Task: estimate the r²SCAN-L result for Si substituting for Al in NbRu2Al (space group Fm-3m) (1 in 8) (remark: doubtful: it includes the strain energy of another functional's geometry).
Answer: substitution energy E_sub 0.8 eV

Task: estimate the PET-OMat-S (machine-learned potential) result for a B-on-N substitution (next to 4 Cr, 1 Ti and 1 Zr) in CrTiZrN₃ (space group I4mm, No. 107) (1/15 substitution).
Answer: substitution energy E_sub 1.5 eV

Q: What does SevenNet-l3i5 (machine-learned potential) give for In substituting for Mg (site 2 of 4) in Ca3Mg7Ag4 (space group C2/m) (1 in 21)?
A: The substitution energy E_sub is -0.3 eV.

Task: estimate the PBEsol result for Re substituting for Ca in CaGe2O5 (space group P-1) (1 in 4).
Answer: substitution energy E_sub 9.8 eV

Q: What does r²SCAN+D4 give for a Bi-on-Te substitution in Cd₂HgSe₂Te (space group Imm2, No. 44) (1/5 substitution)?
A: The substitution energy E_sub is 1.8 eV.

Task: estimate the HSE06 result for a Se-on-S substitution (site 1 of 2) in Y₄CS₃ (space group I4/mmm, No. 139) (1/12 substitution) (remark: doubtful: it includes the strain energy of another functional's geometry).
Answer: substitution energy E_sub 0.6 eV

Q: What does HSE06 give for an Al-on-Ga substitution (4-fold site) in Sc₃RuCoGa₄ (space group P3, No. 143) (1/12 substitution)?
A: The substitution energy E_sub is 0.0 eV.

Q: What does r²SCAN+SOC give for a Zn-on-Al substitution (next to 12 Al) in AgCu₂Al₄ (space group R-3m, No. 166) (1/16 substitution) (remark: doubtful: it includes the strain energy of another functional's geometry)?
A: The substitution energy E_sub is 0.1 eV.

Task: estimate the LDA result for a Bi-on-Te substitution (site 1 of 3) in ordered Hg₀.₂₅Zn₀.₇₅Te (space group Pmn2₁, No. 31) (1/16 substitution) (remark: doubtful: it includes the strain energy of another functional's geometry).
Answer: substitution energy E_sub 1.6 eV

Q: What does PET-OMat-S+D3(BJ) (machine-learned potential) give for a Br-on-Te substitution (site 4 of 6) in Cd₆HgSeTe₆ (space group R3m, No. 160) (1/18 substitution)?
A: The substitution energy E_sub is -0.5 eV.

Task: estimate the r²SCAN+D4+SOC result for a Li-on-Hg substitution in ordered Cd₀.₂₅Hg₀.₂₅Zn₀.₅Se (space group Pmm2, No. 25) (1/4 substitution) (remark: doubtful: it includes the strain energy of another functional's geometry).
Answer: substitution energy E_sub -1.1 eV

Task: estimate the vdW-DF2 result for Mg substituting for Ga in InGaZnO4 (space group R3m) (1 in 4) (remark: doubtful: it includes the strain energy of another functional's geometry).
Answer: substitution energy E_sub -1.0 eV

Q: What does r2SCAN give for a La-on-Y substitution in Y₂CoS₂Te₂O₁₄ (space group P-1, No. 2) (1/4 substitution)?
A: The substitution energy E_sub is 0.1 eV.

Task: estimate the optPBE-vdW result for a Cd-on-Zn substitution in AgZn₄In (space group F-43m, No. 216) (1/16 substitution) (remark: doubtful: it includes the strain energy of another functional's geometry).
Answer: substitution energy E_sub -0.3 eV

Task: estimate the r2SCAN result for an In-on-Ga substitution in LaPd₂Ga (space group R-3m, No. 166) (1/8 substitution).
Answer: substitution energy E_sub 0.3 eV

Task: estimate the HSE06 result for Ga substituting for Si in Sc3Zn4Si2 (space group P31m) (1 in 6).
Answer: substitution energy E_sub 0.0 eV

Q: What does WC give for an Al-on-In substitution (next to 4 As) in In₂Ga₅P₂As₅ (space group P1, No. 1) (1/4 substitution) (remark: doubtful: it includes the strain energy of another functional's geometry)?
A: The substitution energy E_sub is -0.6 eV.

Q: What does r2SCAN give for Li substituting for Zn in MgTiZn2 (space group P4/mmm) (1 in 16)?
A: The substitution energy E_sub is 0.7 eV.

Q: What does GAM give for a Co-on-Mn substitution (6-fold site) in Mn₅NiS₈ (space group I-4m2, No. 119) (1/10 substitution) (remark: doubtful: it includes the strain energy of another functional's geometry)?
A: The substitution energy E_sub is 0.9 eV.

Task: estimate the r2SCAN result for a S-on-O substitution (site 1 of 3) in FeSeO₃F (space group P2₁/c, No. 14) (1/24 substitution) (remark: not the ground state).
Answer: substitution energy E_sub 2.7 eV

Q: What does r2SCAN give for a Pt-on-Ni substitution in half-Heusler ZrNiBi (1/8 substitution)?
A: The substitution energy E_sub is -0.7 eV.

Task: estimate the r2SCAN result for N substituting for O (site 1 of 3) in SrCaAl4O8 (space group Imm2) (1 in 24).
Answer: substitution energy E_sub 5.5 eV

Task: estimate the HSE06 result for a Sb-on-Zn substitution in AgZnBi (space group C2/m, No. 12) (1/8 substitution) (remark: doubtful: it includes the strain energy of another functional's geometry).
Answer: substitution energy E_sub 0.8 eV

Task: estimate the PET-OMat-S (machine-learned potential) result for a Fe-on-Cd substitution in chalcopyrite CdSiAs₂ (1/8 substitution).
Answer: substitution energy E_sub 1.3 eV